Calculated properties

With PBEsol (partly with r2SCAN force constants) + T-matrix and Boltzmann transport, we obtain for the Asᵢ defect in boron nitride (BN) (F4̄3m) (defects of charge -1, ignoring scattering from mobile carriers) (remark: the same calculation in r2SCAN missed its lab check on dopants that give free carriers; the defect's scattering is probably a little low; from a small supercell, whose images affect the defect strongly) a defect concentration for a 10% reduction in lattice thermal conductivity at 300 K of 1.6e+18 cm^-3 and a defect concentration for a 50% reduction in lattice thermal conductivity at 300 K of 2.8e+19 cm^-3. Calculations on the C_As defect in cubic boron monoarsenide (defects of charge -1, ignoring scattering from mobile carriers) with HSE06 (partly with r2SCAN force constants) + T-matrix and Boltzmann transport (remark: the same calculation in r2SCAN missed its lab check on dopants that give free carriers; from a small supercell, whose images affect the defect strongly) yield a defect concentration for a 10% reduction in lattice thermal conductivity at 300 K of 7e+17 cm^-3 and a defect concentration for a 50% reduction in lattice thermal conductivity at 300 K of 7.9e+18 cm^-3. Calculations on the Ge_Al defect in α-aluminum(III) oxide (direction-averaged, defect charge +1, carrier-phonon scattering not included) with PBEsol (partly with r2SCAN force constants) + T-matrix and Boltzmann transport (remark: the same calculation in r2SCAN missed its lab check on dopants that give free carriers; the defect's scattering is probably a little low) yield a defect concentration for a 10% reduction in lattice thermal conductivity at 300 K of 7.2e+19 cm^-3. With r2SCAN + T-matrix and Boltzmann transport, we obtain for the Sb_Si defect in 3C-carborundum (F4̄3m) (defects of charge +1, ignoring scattering from mobile carriers) (remark: this method missed its lab check on dopants that give free carriers; the defect's scattering is probably a little low; may not be converged in the phonon mesh) a defect concentration for a 10% reduction in lattice thermal conductivity at 300 K of 1.9e+18 cm^-3 and a defect concentration for a 50% reduction in lattice thermal conductivity at 300 K of 5.7e+19 cm^-3. With HSE06 (partly with r2SCAN force constants) + T-matrix and Boltzmann transport, we obtain for the B_O defect in rock-salt magnesium monoxide (charge state +3, B relaxed off-center, resembling an interstitial–vacancy pair, free-carrier scattering neglected) (remark: the same calculation in r2SCAN missed its lab check on dopants that give free carriers; the defect's scattering is probably a little low) a defect concentration for a 10% reduction in lattice thermal conductivity at 300 K of 1.6e+19 cm^-3 and a defect concentration for a 50% reduction in lattice thermal conductivity at 300 K of 2.1e+20 cm^-3. With PBEsol (partly with r2SCAN force constants) + T-matrix and Boltzmann transport, we obtain for the Y_Ga defect in wurtzite gallium mononitride (P6₃mc) (neutral charge state, isotropic average) (remark: the same calculation in r2SCAN missed its lab check; from a small supercell, whose images affect the defect strongly) a defect concentration for a 10% reduction in lattice thermal conductivity at 300 K of 7.5e+18 cm^-3 and a defect concentration for a 50% reduction in lattice thermal conductivity at 300 K of 1.2e+20 cm^-3. Calculations on a vacancy on In's site in ZnInGaO4 (R3m) (ordered model, charge -3, no free-carrier scattering, averaged over directions) with PBEsol (partly with r2SCAN force constants) + T-matrix and Boltzmann transport (remark: the same calculation in r2SCAN missed its lab check on dopants that give free carriers; the defect's scattering is probably a little low; the real, disordered material conducts heat much less well; a lower structure may have been missed; this charge state may not be the stable one) yield a defect concentration for a 10% reduction in lattice thermal conductivity at 300 K of 1.7e+19 cm^-3 and a defect concentration for a 50% reduction in lattice thermal conductivity at 300 K of 2.6e+20 cm^-3. Calculations on the Sb_Si defect in beta-trisilicon tetranitride (Sb shifted off its lattice site (interstitial-like, adjacent vacancy), net defect charge -1, no phonon scattering by carriers, direction-averaged) with HSE06 (partly with r2SCAN force constants) + T-matrix and Boltzmann transport (remark: the same calculation in r2SCAN missed its lab check on dopants that give free carriers; the defect's scattering is probably a little low; this method makes the pure crystal's conductivity far too high; a defect's relative effect may be much too large) yield a defect concentration for a 10% reduction in lattice thermal conductivity at 300 K of 2.4e+18 cm^-3 and a defect concentration for a 50% reduction in lattice thermal conductivity at 300 K of 3.4e+19 cm^-3. With r2SCAN + T-matrix and Boltzmann transport, we obtain for Y on Ga's site in zinc-blende GaP (F-43m) (neutral) (remark: this method missed its lab check) a defect concentration for a 10% reduction in lattice thermal conductivity at 300 K of 6.4e+17 cm^-3 and a defect concentration for a 50% reduction in lattice thermal conductivity at 300 K of 2.2e+19 cm^-3. With r2SCAN + T-matrix and Boltzmann transport, we obtain for a vacant B lattice site in zinc-blende boron monophosphide (F4̄3m) (defects of charge -3, ignoring scattering from mobile carriers) (remark: this method missed its lab check on dopants that give free carriers; a lower structure may have been missed; this charge state may not be the stable one) a defect concentration for a 10% reduction in lattice thermal conductivity at 300 K of 2.4e+18 cm^-3 and a defect concentration for a 50% reduction in lattice thermal conductivity at 300 K of 4e+19 cm^-3. With PBEsol (partly with r2SCAN force constants) + T-matrix and Boltzmann transport, we obtain for the Al_Ga defect in α-gallium sesquioxide (neutral charge state, isotropic average) (remark: the same calculation in r2SCAN missed its lab check) a defect concentration for a 10% reduction in lattice thermal conductivity at 300 K of 4.5e+20 cm^-3. With PBEsol (partly with r2SCAN force constants) + T-matrix and Boltzmann transport, we obtain for the Mg_In defect in zinc-blende indium monoarsenide (defects of charge -1, ignoring scattering from mobile carriers) (remark: the same calculation in r2SCAN missed its lab check on dopants that give free carriers; the defect's scattering is probably a little low; the change in the bonds probably reaches beyond the atoms calculated; the host's gap nearly or wholly closes in this functional) a defect concentration for a 10% reduction in lattice thermal conductivity at 300 K of 2.1e+19 cm^-3 and a defect concentration for a 50% reduction in lattice thermal conductivity at 300 K of 3.6e+20 cm^-3.